Task: estimate the vdW-DF3-opt1 result for Mg<sub>3</sub>Hf<sub>3</sub>Ir<sub>3</sub>InGa<sub>2</sub> (Imm2) (remark: doubtful: it includes the strain energy of another functional's geometry).
Answer: energy of mixing from MgHfIrIn and MgHfIrGa in the F-43m structure 3.379 meV/atom